Calculated properties

r²SCAN+rVV10 run on aminated m-HfO2(001) (3.8 μ-NH2 and 3.8 μ-OH per nm²), reaction Hf(NMe2)4 → HfC8H24N4(H)* (in which the surface's O-H bond parts, with what it took from the surface in brackets; Hf(NMe2)4 = tetrakis(dimethylamido)hafnium), lateral cell area: 1.06 nm² (remark: crowded by its periodic images; the slab has a lower form) finished: N–H separation at the saddle point for the bond that forms = 1.35 Å, O–H separation at the saddle point for the bond that breaks = 1.19 Å, lower limit on the imaginary-mode wavenumber at the TS = 731 cm⁻¹